Crystal	Space group	Case	Method	Remark	Result
(2×1)-reconstructed Si(001) with all other surface sites left bare	-	loss peak (mostly the Si-H stretch of SiH bonded to two Si and Sn) in the infrared difference spectrum (after less before, reacting groups only, field normal to the surface, 20 cm-1 line width) of the step H* + H* → H2(g) (at the two atoms of one dimer (Si-H and Sn-H)), cell area 2.4 nm²	r²SCAN+rVV10	not checked against measurements; the product may have lower forms	infrared intensity lost (per cell, as that of one line of the same height) 9.9 km/mol
solid Y(C9H15O2)3(phen) (C9H15O2 has SMILES CC(C)C(=O)C=C([O-])C(C)C)	-	molecular crystal, SG P21/c, 4 f.u./primitive cell, hypothetical packing modeled on the Dy analog	rev-vdW-DF2	-	density 1.283 g/cm³; lattice constant along the unique axis 23.952 Å
non-crystalline In–Ga–Zn oxide with [In]:[Ga]:[Zn] = 1:4:1	-	O atom (neighbours Ga at 1.88 Å (which has 4 O), Ga at 1.93 Å (4 O), In at 2.31 Å (6 O); 2.22 Å from the defect) at an O vacancy (charge +2; the missing O was bonded to 1 Ga and 2 Zn; nearest metals Ga at 2.2 Å, Zn at 2.4 Å, Zn at 2.6 Å, Ga at 3.2 Å and Ga at 3.5 Å)	LAK ΔSCF on r²SCAN geometries	not checked against measurements; a learned potential made the glass; includes a lasting rearrangement of the glass; without the cell's charged background, about 0.2 eV higher per unit of positive charge	core-level O 1s binding-energy shift (relative to its element's mean in the defect-free film) 0.05 eV
h-boron nitride	P6<sub>3</sub>/mmc, no. 194	beryllium-beryllium pair (BeB–BeB), at the measured lattice, charge -1, spin 1/2, about C2 symmetry, nucleus: B with 3 N at 1.41 to 1.47 Å, 3.86 Å from the atom with the most spin, mean of 2 alike	HSE06	-	quadrupole coupling eQVzz/h of ¹¹B 3.69 MHz; field-gradient asymmetry η 0.22; net spin on the atom (in its Voronoi cell) 0.003 electrons; net s spin on the atom (in its PAW sphere) 0.001 electrons; net p spin on the atom (in its PAW sphere) 0.002 electrons
V_O defect in the vicinity of the interface between a-Al<sub>2</sub>O<sub>3</sub> and the (11-20) surface of ZnO	-	3.8 Å into the ZnO from interface 1, total charge 0, reaction: the O vacancy + H2 → 2 H on its cations	HSE06 + transition-state theory with a kT/h prefactor	one path at one site in one model; not checked against measurements	log10 of the zero-point-corrected forward rate per second (at 125 °C) 10.4; log10 of the zero-point-corrected forward rate per second (at 400 °C) 11.6; log10 of the zero-point-corrected reverse rate per second (at 125 °C) -7.6; log10 of the zero-point-corrected reverse rate per second (at 400 °C) 1.0
Si/Ti-terminated (131) surface of C54-structured TiSi<sub>2</sub> containing one I-on-Si point defect at a depth of 2.8 Å	-	shortest axis a, longest axis c	RPBE on rescaled rev-vdW-DF2 geometries	the same calculation in rev-vdW-DF2 missed its lab check on pure metals	substitution energy (I taken from gaseous HI minus ½ H2, Si returned to solid Si) 2.87 eV; segregation energy (from the like site 4.6 Å deep, negative if this site is favored) 0.08 eV
4H-SiC(0001) with one H per top Si atom, after an uptake of 3.1 HCl nm⁻²	-	reaction HCl(g) → HCl(surface, split or whole), 0.98 nm² surface cell	r²SCAN+rVV10	this method missed its lab check on metals; a rebuilt layer, which a real surface needn't reach; on the hexagonally stacked one of this polytype's two terraces	mean reaction energy (from zero up to this coverage) -0.64 eV; mean reaction energy (from 2.0 per nm² up to this coverage) -0.72 eV
monoclinic hafnium(IV) oxide	-	titanium-nitrogen pair (Ti<sub>Hf</sub>–N<sub>i</sub>), total magnetization (μB): 0 for q = +1, 1 for q = 0, metastable minimum for q = +1	HISS	a lower electronic state was found; one charge is never the lowest (negative U); such values missed their lab check	emission width at 0 K (electron capture at charge +1) 0.59 eV